Calculated properties

hexagonal BN (boron nitride) (space group P-6m2), 2D sheet, 3L; HSE06@PBE; ionization potential: 6.6 eV
monoclinic Hf2MnAs2 (space group Cm); GGA-PBEsol; magnetization M: 0.4 μB/atom
RbOs2O6 (space group I41/amd), Ru substituting for Os, 1 in 8; SCAN (remark: doubtful: it includes the strain energy of another functional's geometry); energy of substitution: -0.3 eV
HfZrH4 (space group C2/m), (010) surface, 5.3 Å film; GGA-PBEsol; density of states N(E) averaged over approximately EF ± 0.2 eV: 0.327 states/eV per atom
α-cristobalite silicon(IV) oxide (space group P41212); HSE; theoretical energy gap: 7.2 eV [measured: SiO2 (phase not stated): band gap 8.6 eV (bulk)]
monoclinic MoReS2Se2 (space group Cm), 2D sheet, 1L nanosheet; PBE+D3(BJ); density of states N(E) averaged over approximately EF ± 0.2 eV: 0.481 states/eV per atom
rhombohedral InAlS3 (space group R32), tin on the indium site, on 1 of 6 sublattice sites; PET-OMat-S (machine-learned potential); energy of substitution: 0.8 eV
B20 manganese silicide(0 0 1) (space group P213), 8.9 Å thin film; GGA-PBEsol; density of states N(E) averaged over approximately EF ± 0.2 eV: 0.604 states/eV per atom; spin polarization around the Fermi energy: -32.00 %; maximum site-projected spin moment: 2.434 μB
TaNbO5 (space group P21/m), (010) surface, 3.8 Å film; GGA-PBE (remark: doubtful: it includes the strain energy of another functional's geometry); surface formation energy: 0.5 J m⁻²
CdZnS2 (space group R3m), (11-20) surface, 3.9 Å film; GGA-PBEsol; theoretical minimum direct band gap: 2.397 eV
tetragonal Li2Mg3As2S (space group P4/mmm), phosphorus on the sulfur site, on 1 of 4 sublattice sites; GGA-PBE (remark: doubtful); energy of substitution: 1.8 eV
BaPbSn2O6 (space group I-42m); DFT-LDA; theoretical max. energy gap near EF: 1.100 eV; theoretical energy gap between occupied and unoccupied states: 1.100 eV